Simulation summary

compound  symmetry  case  theory  remark  result
HfTiSi4  C2/m  (001) surface, 21.7 Å film  DFT (PBE)  -  mean distance to the nearest neighbour 2.515 Å; distance between the film's outermost nuclei 20.01 Å; shortest distance between two atoms 2.357 Å
TaNbN(100) surface  P4/nmm  7.8 Å film  DFT (PBEsol)  -  mean distance to the nearest neighbour 2.115 Å; distance between the film's outermost nuclei 6.522 Å; shortest distance between two atoms 1.999 Å
HfZrC2(10-10) surface  R-3m  5.7 Å film  DFT (PBEsol)  -  mean distance to the nearest neighbour 2.133 Å; distance between the film's outermost nuclei 4.377 Å; shortest distance between two atoms 2.118 Å
GaAlO3  R-3  (11-20) surface, 4.9 Å film  DFT (PBEsol)  -  mean distance to the nearest neighbour 1.836 Å; distance between the film's outermost nuclei 4.229 Å; shortest distance between two atoms 1.755 Å
HfTiO4  I-4m2  (100) surface, 7.8 Å film  DFT (r2SCAN)  -  mean distance to the nearest neighbour 1.902 Å; distance between the film's outermost nuclei 6.559 Å; shortest distance between two atoms 1.762 Å
L12 NaPb3(111) surface  -  16.8 Å film  DFT (PBEsol)  -  mean distance to the nearest neighbour 3.321 Å; distance between the film's outermost nuclei 14.41 Å; shortest distance between two atoms 3.267 Å
alpha-TiCl3  -  ultrathin sheet, 2 layers  PBE+D3(BJ)  -  mean distance to the nearest neighbour 2.413 Å; height between the outermost atoms 8.734 Å; mean spacing of the layers 5.906 Å
RuCoNi(11-20) surface  P3m1  5.1 Å film  DFT (PBEsol)  -  mean distance to the nearest neighbour 2.378 Å; distance between the film's outermost nuclei 3.650 Å; shortest distance between two atoms 2.341 Å
NbW2Si6(001) surface  Fmmm  6.8 Å film  DFT (PBEsol)  -  mean distance to the nearest neighbour 2.554 Å; distance between the film's outermost nuclei 4.711 Å; shortest distance between two atoms 2.502 Å
NiZnAl2(100) surface  P2_1/m  18.6 Å film  DFT (PBE)  -  mean distance to the nearest neighbour 2.486 Å; distance between the film's outermost nuclei 17.24 Å; shortest distance between two atoms 2.421 Å
ZnSiCS(11-20) surface  R3m  4.9 Å film  DFT (PBEsol)  -  mean distance to the nearest neighbour 1.948 Å; distance between the film's outermost nuclei 4.085 Å; shortest distance between two atoms 1.791 Å
GeSiO4  P21  -  DFT (PBE)  doubtful  mean distance to the nearest neighbour 1.671 Å; mean distance from Ge to its 4 nearest neighbours 1.760 Å
bcc In(110) surface  -  13.1 Å film  DFT (PBEsol)  doubtful  mean distance to the nearest neighbour 3.204 Å; distance between the film's outermost nuclei 10.47 Å; shortest distance between two atoms 3.201 Å
MgBi2TiO6(11-20) surface  R-3  8.5 Å film  DFT (PBEsol)  -  mean distance to the nearest neighbour 2.000 Å; distance between the film's outermost nuclei 7.604 Å; shortest distance between two atoms 1.785 Å
PdSe2(111) surface  Pa-3  10.9 Å film  DFT (PBE)  -  mean distance to the nearest neighbour 2.532 Å; distance between the film's outermost nuclei 9.192 Å; shortest distance between two atoms 2.487 Å
Ta4NbC5  -  (100) surface slab, about 9 Å thick ({211} on the underlying cubic axes), with Ti for the outermost Ta  DFT (PBE)  -  mean distance to the nearest neighbour 2.102 Å; height between the outermost atoms 7.846 Å; distance from a replaced site to the nearest atom of the rest of the film 2.031 Å
Ga2AlAs2Sb(11-20) surface  P3m1  4.2 Å film  DFT (PBE)  -  mean distance to the nearest neighbour 2.474 Å; distance between the film's outermost nuclei 2.974 Å; shortest distance between two atoms 2.423 Å
Mg2ZnO3(10-10) surface  P-3m1  7.7 Å film  DFT (LDA)  -  mean distance to the nearest neighbour 1.941 Å; distance between the film's outermost nuclei 6.768 Å; shortest distance between two atoms 1.863 Å
Cr3Fe2(100) surface  C2/m  11.4 Å film  DFT (LDA)  -  mean distance to the nearest neighbour 2.257 Å; distance between the film's outermost nuclei 9.808 Å; shortest distance between two atoms 2.147 Å
D024 TiPd3(0001) surface  -  11.3 Å film  DFT (PBE)  -  mean distance to the nearest neighbour 2.647 Å; distance between the film's outermost nuclei 9.088 Å; shortest distance between two atoms 2.594 Å
Si4C(100) surface  I-4m2  3.5 Å film  DFT (PBEsol)  -  mean distance to the nearest neighbour 2.028 Å; distance between the film's outermost nuclei 5.137 Å; shortest distance between two atoms 1.823 Å
Cu2Al3(0001) surface  P-3m1  15.2 Å film  DFT (PBE)  -  mean distance to the nearest neighbour 2.499 Å; distance between the film's outermost nuclei 13.71 Å; shortest distance between two atoms 2.445 Å
Mg3SSeTe(11-20) surface  P3m1  4.3 Å film  DFT (PBE)  -  mean distance to the nearest neighbour 2.484 Å; distance between the film's outermost nuclei 3.083 Å; shortest distance between two atoms 2.377 Å
GeSi4C(11-20) surface  P3m1  3.6 Å film  DFT (PBEsol)  -  mean distance to the nearest neighbour 2.055 Å; distance between the film's outermost nuclei 2.621 Å; shortest distance between two atoms 1.815 Å
beta-Si3N4(0001) surface  -  5.9 Å film  DFT (PBE)  -  mean distance to the nearest neighbour 1.669 Å; distance between the film's outermost nuclei 4.849 Å; shortest distance between two atoms 1.616 Å
HfNF  P-1  (001) surface, 5.3 Å film  DFT (PBE)  -  mean distance to the nearest neighbour 2.030 Å; distance between the film's outermost nuclei 4.389 Å; shortest distance between two atoms 1.920 Å
ScInAlN3(010) surface  Imm2  4.5 Å film  DFT (PBEsol)  -  mean distance to the nearest neighbour 2.112 Å; distance between the film's outermost nuclei 2.392 Å; shortest distance between two atoms 2.023 Å
RuCoAl2(110) surface  Fm-3m  4.1 Å film  DFT (PBEsol)  -  mean distance to the nearest neighbour 2.519 Å; distance between the film's outermost nuclei 2.444 Å; shortest distance between two atoms 2.513 Å
InAl2PAs2(100) surface  Imm2  8.2 Å film  DFT (PBE)  -  mean distance to the nearest neighbour 2.449 Å; distance between the film's outermost nuclei 6.725 Å; shortest distance between two atoms 2.350 Å
HfTaSi4(100) surface  Pmma  3.6 Å film  DFT (LDA)  -  mean distance to the nearest neighbour 2.465 Å; distance between the film's outermost nuclei 2.157 Å; shortest distance between two atoms 2.382 Å
Bi2Sb2Se3Te3(010) surface  Cm  6.3 Å film  DFT (PBE)  -  mean distance to the nearest neighbour 2.759 Å; distance between the film's outermost nuclei 6.568 Å; shortest distance between two atoms 2.483 Å
Sr2CaF6(11-20) surface  P-3m1  5.9 Å film  DFT (LDA)  -  mean distance to the nearest neighbour 2.318 Å; distance between the film's outermost nuclei 3.957 Å; shortest distance between two atoms 2.213 Å